DFT results

Formula  Space group  Method  Remark  Energy of mixing from Ga2Al2As3Sb and Ga2Al2As3Bi in the R3m structure [meV/atom]
Ga4Al4As6BiSb  Pm, no. 6  OFR2  doubtful: it includes the strain energy of another functional's geometry  0.998